DFT results

Formula, Case, Theory, Remark, Result
amorphous Al2O3 with 7.2 OH per nm², "Si atom (bonded to 4 Br, and to O of the surface) of intact adsorbed SiBr4, coverage 0.90 per nm²", r2SCAN ΔSCF on r2SCAN+rVV10 geometries, "its lab check passed, but had no case like this; one small patch, and a learned potential made the glass; the surface is metastable, as it has a lower form; at best metastable, as a reacted form is lower", "Si 2p3/2 binding energy (referenced to the vacuum level of the adsorbate-free surface, calibrated to one measured line) 108.20 eV"
clean (001)-oriented C54 TiSi2 surface, "Si atom (bonded to 4 F, and to Si of the surface) of intact adsorbed SiF4, coverage 0.64 per nm²", PBEsol ΔSCF on r2SCAN+rVV10 geometries, "its lab check passed, but had no case like this; the thin slab distorts; the surface is metastable, as it has a lower form; a bond of the surface opens", "E_B(Si 2p3/2) (E_F = 0, calibrated to one experimental line) 102.65 eV; Si 2p3/2 binding energy shift relative to the substrate peak 3.49 eV"